First-principles data

Within r²SCAN+rVV10 on rev-vdW-DF2 geometries, an ordered monolayer of the alcohol C4H10O (R-OH → RO* + H*, R = butyl, H* on a surface anion) on bare rutile TiO$_2$(110) (2-molecule cell, 5.23 molecules/nm²) (remark: this kind of calculation missed its lab check; sensitive to the slab's thickness; such changes were mostly too negative; not every molecule is bonded to the surface; protons moved, so the layer isn't quite the equation's product) is found to have a vacuum level shift ΔE$_{vac}$ on coating, excluding band bending of -1.81 eV.
An ordered monolayer of the thiol C11H25NS (R-SH → RS* + ½ H2, R = 11-aminoundecyl) on adsorbate-free Rh(111) surface (2-molecule cell, 4.6 molecules/nm²) was studied in rev-vdW-DF2 (remark: this kind of calculation missed its lab check; such changes were mostly too negative), where its ΔΦ equals -2.46 eV.